formula  space group  case  method  remark  result
Ga3AlP4  P-43m  interstitial Ar, an ordered alloy  DD-RSH-CAM  the carriers may be the host's own; a lower state may be missing; this method missed its lab check  transition level above valence band (+2/0) 0.69 eV; transition level below conduction band (+2/0) 1.69 eV
wurtzite zinc(II) oxide  -  Sn substituting for Zn (Sn_Zn), total spin moment of 0 μB in the +2 charge state and 1 μB in the +1 charge state  DD-r²SCAN  -  transition level above valence band (+2/+1) 2.85 eV; transition level below conduction band (+2/+1) 0.50 eV
beta-Ga2O3  C2/m  C on O's site next to a vacancy of O, on the O site with 3 Ga neighbours at a mean 1.91 Å and the O site with 4 Ga neighbours at a mean 2.01 Å, net spin 1 μB at charge -1 and 0 μB at charge -2, in a metastable form at charge -2  HISS  one charge is never the lowest (negative U); this method missed its lab check  transition level above valence band (-1/-2) 4.68 eV; transition level below conduction band (-1/-2) 0.71 eV
monoclinic HfO2  P21/c  Sc on Hf's site next to interstitial Cu, net spin 0 μB at charge 0 and 1 μB at charge -1, in a metastable form at charge 0  HSE  one charge is never the lowest (negative U)  transition level above valence band (0/-1) 5.17 eV; transition level below conduction band (0/-1) 0.55 eV
ordered Mg₀.₇₅Cd₀.₂₅Te  P4̄3m  Mo substituting for Mg (Mo_Mg), ordered phase of the alloy  DD-RSH-CAM  spin-orbit coupling matters here, and is left out; less sure for a partly filled d or f shell  transition level above valence band (+2/+1) 0.60 eV; transition level below conduction band (+2/+1) 2.76 eV; transition level above valence band (+1/0) 1.35 eV; transition level below conduction band (+1/0) 2.00 eV; transition level above valence band (0/-1) 2.40 eV; transition level below conduction band (0/-1) 0.96 eV
ordered AlSb₀.₁₂₅As₀.₈₇₅  F4̄3m  Si interstitial (Siᵢ), ordered phase of the alloy  HSE  a lower state may be missing; this method missed its lab check  transition level above valence band (+2/0) 1.11 eV; transition level below conduction band (+2/0) 0.55 eV
wurtzite GaN  P63mc  O on N's site next to a vacancy of Ga, net spin 1 μB at charge +1 and 2 μB at charge 0  HSE  the spin is unsure; may be a broken-symmetry spin state  transition level above valence band (+1/0) 0.85 eV; transition level below conduction band (+1/0) 2.36 eV
zincblende cadmium(II) telluride  -  La substituting for Cd (La_Cd)  HSE06 + a hydrogenic model with r²SCAN's band mass  spin-orbit coupling matters here, and is left out; less sure for a partly filled d or f shell; this method missed its lab check  transition level above valence band (+1/0) 1.56 eV; transition level below conduction band (+1/0) 0.01 eV